- bare C54-TiSi2(001), recoil ejection of Ti from the surface, Ti launched straight out along the surface normal, 2×Ti-Ti + 8×Ti-Si bonds, 0.07 Å under the highest atom, A = 1.57 nm², T = 0 K: r2SCAN molecular dynamics (remark: not checked against measurements; the free atom's calculated spin isn't the real one's) estimated asymptotic outward kinetic energy of Ti for an initial recoil energy of 7.239 eV 0.30 eV, estimated asymptotic outward kinetic energy of Ti for an initial recoil energy of 9.505 eV 2.64 eV